RPBE run on N at the Σ5 (210)[001] symmetric tilt grain boundary in bcc Mo, one solute atom per 0.89 nm² (remark: only its sign in r2SCAN was checked against measurements) finished: Rice-Wang strengthening energy per solute atom (positive = strengthening, negative = embrittling), solute in its most stable site on either fracture surface = -1.02 eV
GGA-PBEsol run on Al at the Σ13 (320)[001] STGB in fcc Cu, one solute atom per 0.69 nm² (remark: only its sign in r2SCAN was checked against measurements) finished: Rice-Wang strengthening energy per solute atom (positive = strengthening, negative = embrittling), solute in its most stable site on either fracture surface = 0.14 eV